At the revPBE level, ordered LiTa0.5Nb0.5O3 [R-3] (ε_[11-20] = +1%, uniaxial) shows a calculated band gap of 2.8 eV.
According to DFT (PBEsol), HgZnSSe [P3m1] has a calculated band gap of 0.2 eV.
At the DFT (PBEsol) level, CrMoC2 [P4/mmm] (in the unit cell of CrTaC2) shows a net moment of 0.5 μB per atom.
At the rSCAN level, a 2D sheet of PtSSe (remark: doubtful) shows an ionization potential of 6.7 eV.